When CHOH on the Ru(10-15) surface at a trimethylenemethane precoverage of 2.2 nm⁻² (1.35 nm² cell, tmm: trimethylenemethane) is calculated with optB88-vdW//rev-vdW-DF2 (remark: the same calculation in rev-vdW-DF2 missed its lab check on clean surfaces; the layer rearranges into a lower form than its reference; the layer has a lower arrangement that the search missed; the search may have missed a lower arrangement of the layer), the formation energy relative to CH₄(g), H₂O(g) and H₂(g) is 0.87 eV and the adsorption energy difference from the bare surface (positive if weaker) is 0.01 eV.
When a Zn atom (with a share of the trapped electrons; neighbours O at 1.92, 1.99 and 2.04 Å; nearest metal Zn at 2.51 Å; 1.68 Å from the defect) at an O vacancy (charge 0; the missing O was bonded to 1 In, 1 Ga and 2 Zn; nearest metals Zn at 1.7 Å, In at 1.7 Å, Zn at 1.8 Å, Ga at 2.4 Å and Ga at 3.6 Å) in amorphous indium gallium zinc oxide with an atomic ratio of In:Ga:Zn = 1:4:1 is calculated with r2SCAN ΔSCF (remark: not checked against measurements; a learned potential made the glass), the Zn 2p core-level shift (CLS) from the mean Zn binding energy in the pristine film is 0.07 eV.
We ran r2SCAN+rVV10 on a single Ag adatom at an A step (with a square microfacet) of Zr(0001) (remark: the slab's magnetism may be an artefact) and found that its E(step foot) − E(terrace) is -0.466 eV.
When a defect pair of a vacancy on the Zn sublattice and Cu replacing Zn in wurtzite zinc oxide [P6₃mc, #186] (net spin moment: 4 μB for charge +1, 3 μB for charge 0) is calculated with DD-r2SCAN (remark: the spin is unsure), the configuration coordinate displacement ΔQ for the +1/0 transition is 2.78 amu^½ Å and the maximum ionic displacement between the +1 and 0 charge states is 0.20 angstrom.